Computed values

[HSE06] Cd2HgZnSe4 (Cm), -1.6% biaxial strain in the (001) plane: distance from Hg to its farthest first-shell neighbor = 2.649 Å, strain perpendicular to the (001) plane = 1.842 %
[r2SCAN] HgZnSe2 (Cm, monoclinic), at 4 GPa: distance from Hg to its farthest first-shell neighbor = 2.622 Å, relative volume change = -5.949 %
[HSE06] Zn2CdHgS3Se (Amm2, orthorhombic), +0.75% (100) biaxial strain: distance from Hg to its farthest first-shell neighbor = 2.579 Å, strain perpendicular to the (100) plane = -0.631 %
[HSE06+D3] orthorhombic mercury monoxide, +1% (001) biaxial strain: distance from Hg to its farthest first-shell neighbor = 2.031 Å, strain perpendicular to the (001) plane = -0.948 %
[r2SCAN] BeHgZnS3 (Imm2, orthorhombic): distance from Hg to its farthest first-shell neighbor = 2.539 Å
[r2SCAN] CsRbTl2Hg2S4 (P2, monoclinic), +1% (001) biaxial strain: distance from Hg to its farthest first-shell neighbor = 2.343 Å
[HSE06] MgHgBeS3 (Imm2, orthorhombic), -4.5% (001) biaxial strain: distance from Hg to its farthest first-shell neighbor = 2.523 Å, strain perpendicular to the (001) plane = 4.763 %
[HSE06] Be2Hg2STe3 (Pmm2, orthorhombic), -3% (001) biaxial strain: distance from Hg to its farthest first-shell neighbor = 2.783 Å, strain perpendicular to the (001) plane = 3.045 %